Calculated properties

1. amorphous In-Ga oxide (In:Ga = 1:2), O atom (bonded to 3 Ga; 3.46 Å from the defect) at interstitial H (charge -1; as H on metal; nearest metals In at 1.8 Å, Ga at 2.1 Å, Ga at 3.1 Å, Ga at 3.4 Å and Ga at 3.7 Å): r2SCAN meta-GGA (remark: such values missed their lab check; a learned potential made the glass; usually not the lowest form at this charge) ¹⁷O C_Q 4.93 MHz, η (EFG) 0.54
2. gas-phase reaction CH3CH2SH + Si(OH)3(Si(OH)3) → SiH(OH)3 + Si(OH)3(SCH2CH3), second reactant: a molecular model of an oxygen vacancy, which is an Si-Si bond; surface modeled: silica: transition-state theory with Eckart tunneling on PBE0-D3(BJ)//ωB97X-D3(BJ) (remark: not checked against measurements) log10 of the high-pressure-limit rate constant (cm³ molecule⁻¹ s⁻¹) at 100 °C -37.9, log10 of the high-pressure-limit rate constant (cm³ molecule⁻¹ s⁻¹) at 200 °C -33.3, log10 of the high-pressure-limit rate constant (cm³ molecule⁻¹ s⁻¹) at 300 °C -30.2, log10 of the high-pressure-limit rate constant (cm³ molecule⁻¹ s⁻¹) at 400 °C -28.1
3. amorphous InGaZnO$_{4}$ generated with a cooling rate of 270 K/ps, O atom (bonded to 1 In, 1 Ga and 1 Zn; 3.32 Å from the defect) at an O vacancy holding one H (charge +1; as H on metal; the missing O was bonded to 2 In, 1 Ga and 1 Zn; nearest metals Ga at 1.8 Å, Zn at 2.2 Å, In at 2.6 Å, In at 2.8 Å and Ga at 3.3 Å): HSE06 on r2SCAN geometries (remark: such values missed their lab check; a learned potential made the glass) ¹⁷O C_Q 4.83 MHz
4. aqueous HF + Si(NH2)3(NHSi(OH)3) reaction that gives SiF(NH2)3 + Si(OH)3(NH2), undissociated species, c = 1 mol/L, pure H2O as implicit solvent only: ωB97M-V/C-PCM//B3LYP-D4 (remark: checked against only a few measurements) Gibbs free energy change for the reaction at 25 °C -86.9 kJ/mol
5. reaction RuCp2* → Ru(Cp)* + (Cp)* on Al-terminated RuAl(100): optB88-vdW//rev-vdW-DF2 (remark: the same calculation in rev-vdW-DF2 missed its lab check; the saddle is mainly another motion than the bond's breaking) activation energy from the adsorbed reactant 1.66 eV, transition-state energy referenced to the vapour-phase reactant 1.01 eV
6. bixbyite In2O3 (Ia-3), Y on In's site, charge 0, on the In site with 6 O at 2.13 to 2.23 Å: r2SCAN meta-GGA average Bader charge of 3 O atoms 2.2 Å from the defect center -1.33 e, average Bader charge of 3 O atoms 2.3 Å from the defect center -1.33 e, average Bader charge of 6 In atoms 3.4 Å from the defect center 1.93 e, average Bader charge of 2 O atoms 3.8 Å from the defect center -1.29 e, q$_{Bader}$(In) for one atom 3.9 Å from the defect center 1.93 e, q$_{Bader}$(O) for one atom 4.8 Å from the defect center -1.29 e
7. regular Si-Si bond with added 2 H near the interface of nitrided SiO2 on Si(001), 1.2 Å into the Si from interface 1: HSE06 hybrid DFT (remark: one site in one model; not checked against measurements) binding energy (positive if bound) relative to 2 separate atoms of interstitial H 8.6 Å into the Si (Fermi level at the VBM of Si) 1.93 eV, binding energy (positive if bound) relative to 2 separate atoms of interstitial H 8.6 Å into the Si (Fermi level at mid-gap of Si) 3.05 eV, binding energy (positive if bound) relative to 2 separate atoms of interstitial H 8.6 Å into the Si (Fermi level at the CBM of Si) 2.84 eV
8. Nb5Sb4 (I4/m), r2SCAN structure: r2SCAN + Boltzmann transport with a constant mean free path (remark: this method missed its lab check) apparent carrier concentration from the magnitude of the mean Hall coefficient at 295 K 1.13 ×10²² cm⁻³, Hall mobility per nm of mean free path at 295 K 2.22 cm²/(V s)
9. substrate-free (010) film of beta-Ga$_{2}$O$_{3}$ (C2/m) made up of 10 cationic layers, indexed on a 12.2 × 3.0 × 5.8 Å cell, with 2 NH3 taken up on each face per 69 Å² cell: r2SCAN+rVV10 (remark: not checked against measurements) in-plane surface stress τ in the direction of the 5.81 Å cell vector (positive in tension) 0.10 N/m, surface stress component perpendicular to the 5.81 Å axis (positive in tension) -0.54 N/m, absolute shear surface stress along the 5.81 Å lattice vector 0.39 N/m
10. junction of two C11b-phase MoSi$_{2}$(110) electrodes with interfacial Cl at an areal density of 7.1 atoms nm⁻², listed from the bottom up, close-packed rows parallel: DFT (PBEsol) (remark: the same calculation in r2SCAN missed its lab check; an idealized interface) work of separation W$_{sep}$ at the weakest plane 0.62 J m-2
11. silicon (Fd$\bar{3}$m, #227), substitutional B on the Si site at the Lomer dislocation core, Burgers vector 1/2⟨110⟩, line along ⟨110⟩, glide plane (001), core structure: 5/7 ring, one defect per 15.4 Å of line: HSE06 on r2SCAN geometries (remark: not checked against measurements; the crystal between the cell's cores is strongly sheared) equilibrium charge state q at the dislocation core for E$_{F}$ = E$_{VBM}$ + E$_{g}$/2 -1 e, stable q (bulk site, E$_{F}$ − E$_{V}$ = E$_{g}$/2) -1 e
12. gaseous triethoxoantimony (Sb(OEt)3), C atom (bonded to 2 H, O and C; one of 3 alike), isolated molecule: r2SCAN+rVV10 bond distance R(C–H) 1.10 Å, bond distance R(C–O) 1.43 Å, internuclear distance of the carbon-carbon bond 1.51 Å
13. non-crystalline In–Ga–Zn oxide with [In]:[Ga]:[Zn] = 1:3:2, Ga atom (with a share of the trapped electrons; neighbours O at 1.87, 1.88 and 1.97 Å; nearest metal Ga at 2.47 Å; 1.71 Å from the defect) at an O vacancy (charge 0; the missing O was bonded to 3 Ga; nearest metals Ga at 1.4 Å, Ga at 1.7 Å, Ga at 2.1 Å, Ga at 3.5 Å and Ga at 3.5 Å): r2SCAN meta-GGA (remark: a learned potential made the glass) change in s-orbital occupation in the atomic sphere relative to the same atom in the defect-free structure 0.11
14. an α-In2Se3-type monolayer of In2Se3, at +1% biaxial strain, uniform polarization reversal at fixed lattice: HSE06 on r2SCAN+rVV10 geometries (remark: not checked against measurements; not at this method's own saddle) switching barrier 98.83 meV per 5-atom cell
15. α-cristobalite SiO2(101) with 4.9 single silanols per nm², gain peak (mostly the bend of OH bonded to Si) in the infrared difference spectrum (after less before, reacting groups only, field normal to the surface, 20 cm-1 line width) of the step O-H* + SiMe2(NMe2)2 → O-SiMe(NMe2)2* + CH4, 1.6 nm² cell: r2SCAN+rVV10 (remark: such values missed their lab check in r2SCAN+rVV10; the product may have lower forms) harmonic frequency 1229 1/cm
16. wurtzite ZnS alloyed with Ca at 16.7% of the cation sites, stress-free, one quasi-random Zn40Ca8S48 cell, single domain: r2SCAN meta-GGA (remark: not checked against measurements; uncertain, as one strain is very soft; functionals disagree widely) d$_{33}$ 14.6 pm/V